crystal	space group	case	theory	result
half-Heusler NiMnSb	-	-	DFT (r2SCAN)	phonon free energy at 50 K 31 meV atom⁻¹; phonon free energy at 100 K 28 meV atom⁻¹; phonon free energy at 200 K 10 meV atom⁻¹; phonon free energy at 298 K -18 meV atom⁻¹; phonon free energy at 600 K -148 meV atom⁻¹; phonon free energy at 1000 K -380 meV atom⁻¹
GaBiO₃	Pmc2₁	300 K	DFT (r2SCAN)	upper cut-off frequency enclosing 50% of the integrated spectral thermal conductivity κ(ω) 51 cm^-1; upper cut-off frequency enclosing 90% of the integrated spectral thermal conductivity κ(ω) 286 cm^-1
IrPtCaO₆	P3̄1c	-	DFT (r2SCAN)	cell volume per atom 12.9 Å3/atom
MoW₃Se₆S₂	P3m1	600 K	r²SCAN+rVV10	median phonon mean free path for heat conduction 94 nm; median group velocity of heat-carrying phonons 2.7 km/s; median τ of heat-carrying phonons 28 ps